Simulation summary

At the ωB97M-V/C-PCM//B3LYP-D4 level, the wet-etch step in which aqueous H2PO4⁻ breaks the Al-N bond of the AlN cluster model Al(OH)2(H2O)-NHAl(OH)2(H2O) (3 extra explicit H2O, [etchant] = 1 M, incoming ligand coordinates to the metal first) (remark: this method missed its lab check; the change with temperature is unreliable; the metal has fewer neighbors than in many solids, so may react far more easily than its film; the metal may hold too few waters; ωB97M-V's barriers on metals are below measured ones; forms with a further bridge, which can be much lower, were left out) shows a log₁₀(k_TST/s⁻¹) per bond (80 °C, [etchant] = 1 M) of 7.9 and a log₁₀(k_TST/s⁻¹) per bond (160 °C, [etchant] = 1 M) of 8.9.

According to r2SCAN-D4/SMD//B3LYP-D4, the aqueous cleavage of the Si-O bond of Si(OH)-O at a corner of the prism Si6O9, on the edge between its two triangles, whose other corners bear H (a cluster model of SiO2) by F⁻ (3 further explicit waters, etchant at 1 mol/L, associative path) (remark: this method missed its lab check; the change with temperature is unreliable) has a log₁₀(k_TST/s⁻¹) per bond (80 °C, [etchant] = 1 M) of 3.5.

At the PBE0-D3(BJ)/SMD//B3LYP-D4 level, the aqueous cleavage of the Si-Si bond of Si(OH)-Si under the dimer of a nine-atom cage cut from Si(100) and capped with H (a cluster model of silicon) by F⁻ (3 additional explicit water molecules, 1 M etchant, associative mechanism) (remark: this method missed its lab check; the change with temperature is unreliable) shows a log₁₀(k_TST/s⁻¹) per bond (80 °C, [etchant] = 1 M) of 2.8.

At the DLPNO-CCSD(T)/CBS//B3LYP-D4 plus ωB97M-V/SMD solvation level, the aqueous cleavage of the Ge-H bond of GeH(SiH3)F-H (a cluster model of SiGe) by OH⁻ (3 further explicit waters, etchant at 1 mol/L, associative path) (remark: this method missed its lab check; the change with temperature is unreliable; ωB97M-V's barriers for Ge and SiGe are far above those from measured etch rates) shows a log₁₀(k_TST/s⁻¹) per bond (80 °C, [etchant] = 1 M) of -3.0.

At the r2SCAN-D4/SMD//B3LYP-D4 level, the aqueous cleavage of the Si-O bond of Si(OH)2-O in the ring Si(OH)2O(Si(OH)2O)3 (a cluster model of SiO2) by F⁻ (3 additional explicit water molecules, 1 M etchant, associative mechanism) (remark: this method missed its lab check; the change with temperature is unreliable) shows a log₁₀(k_TST/s⁻¹) per bond (80 °C, [etchant] = 1 M) of 4.9.

According to DLPNO-CCSD(T)/CBS//B3LYP-D4 plus ωB97M-V/SMD solvation, the aqueous cleavage of the Si-O bond of Si(CH3)3-OSi(OH)3 (a cluster model of a silylated oxide or low-k film) by F⁻ (3 further explicit waters, etchant at 1 mol/L, associative path) (remark: this method missed its lab check; the change with temperature is unreliable) has a log₁₀(k_TST/s⁻¹) per bond (80 °C, [etchant] = 1 M) of -3.4.

According to LC-ωPBE-D3(BJ)/SMD//B3LYP-D4, F⁻-mediated splitting of Si(OH)2F-OSiH3 (SiO2 model cluster) at its Si–O bond under aqueous conditions (3 additional explicit water molecules, 1 M etchant, associative mechanism) (remark: this method missed its lab check; the change with temperature is unreliable) has a log₁₀(k_TST/s⁻¹) per bond (80 °C, [etchant] = 1 M) of 0.3.

At the r2SCAN-D4/SMD//B3LYP-D4 level, the aqueous cleavage of the B-N bond of B(OH)2-NHSiH3 (a cluster model of SiBN) by water (helped by H3PO4) (3 further explicit waters, etchant at 1 mol/L, associative path) (remark: this method missed its lab check; the change with temperature is unreliable) shows a log₁₀(k_TST/s⁻¹) per bond (80 °C, [etchant] = 1 M) of 2.6 and a log₁₀(k_TST/s⁻¹) per bond (160 °C, [etchant] = 1 M) of 2.7.

At the LC-ωPBE-D3(BJ)/SMD//B3LYP-D4 level, the wet-etch step in which aqueous OH⁻ breaks the Si-O bond of the SiO2 cluster model Si(OH)2F-OSi(OH)3 (2 additional explicit water molecules, 1 M etchant, associative mechanism) (remark: this method missed its lab check; the change with temperature is unreliable) shows a log₁₀(k_TST/s⁻¹) per bond (80 °C, [etchant] = 1 M) of 6.3.

At the ωB97M-V/C-PCM//B3LYP-D4 level, the wet-etch step in which aqueous HF2⁻ breaks the Si-O bond of the SiO2 cluster model Si(OSiH3)2(OCH3)-OSiH3 (3 additional explicit water molecules, 1 M etchant, associative mechanism) (remark: this method missed its lab check; the change with temperature is unreliable) shows a log₁₀(k_TST/s⁻¹) per bond (80 °C, [etchant] = 1 M) of 1.8.

According to LC-ωPBE-D3(BJ)/SMD//B3LYP-D4, the aqueous cleavage of the Sb-O bond of Sb(OH)2-OSb(OH)2 (a cluster model of the native oxide of a III-V compound of Sb) by HF (3 further explicit waters, etchant at 1 mol/L, associative path) (remark: this method missed its lab check; the change with temperature is unreliable) has a log₁₀(k_TST/s⁻¹) per bond (80 °C, [etchant] = 1 M) of 6.2.

At the r2SCAN-D4/SMD//B3LYP-D4 level, the aqueous oxidation of the Si-Si bond of SiH(GeH3)2-SiH3 (a cluster model of SiGe) by HO2⁻ (3 further explicit waters, etchant at 1 mol/L, multistep oxidation) (remark: this method missed its lab check; the change with temperature is unreliable) shows a log₁₀(k_TST/s⁻¹) per bond (80 °C, [etchant] = 1 M) of 5.8.